First-principles data

r2SCAN run on ZrTaSnS6 [Cm] finished: mean density of states in a window of roughly ±0.2 eV centred on EF = 0.243 states/eV per atom
TM run on Rh2SiAs [Pmc2_1] finished: mean density of states in a window of roughly ±0.2 eV centred on EF = 0.176 states/eV per atom
r2SCAN run on HfTi2Cr2N5 [R3m], +2.4% biaxial strain in the (0001) plane, other dimensions held finished: mean density of states in a window of roughly ±0.2 eV centred on EF = 0.278 states/eV per atom, spin polarization near the Fermi level = -6.59 %, largest atomic spin magnetic moment = 2.591 μ_B, energy relative to the unstrained structure = 22.04 meV/atom, mean in-plane normal stress in the tension-positive convention = 14.27 GPa
HSE12s+SOC run on Nb2SnS6 [C2/m] finished: mean density of states in a window of roughly ±0.2 eV centred on EF = 0.352 states/eV per atom
PBEsol run on VRu7 [P-6m2] finished: mean density of states in a window of roughly ±0.2 eV centred on EF = 0.995 states/eV per atom, VRH shear modulus G = 191.9 GPa, E_Hill = 482.0 GPa, elastic modulus C11 = 576.9 GPa, elastic modulus C12 = 205.8 GPa, elastic modulus C13 = 189.2 GPa
HSE06 run on ordered InSn0.5Ge0.5Se2 [P2/m] finished: mean density of states in a window of roughly ±0.2 eV centred on EF = 0.359 states/eV per atom
PBEsol run on Li2VF6 [P-31m] finished: mean density of states in a window of roughly ±0.2 eV centred on EF = 0.765 states/eV per atom, spin polarization near the Fermi level = 100 %, VRH shear modulus G = 38.67 GPa, E_Hill = 96.73 GPa, elastic modulus C11 = 107.2 GPa, elastic modulus C12 = 34.61 GPa
HSE06 run on In2NBi [P4/nmm], in the La2NBi lattice finished: mean density of states in a window of roughly ±0.2 eV centred on EF = 0.540 states/eV per atom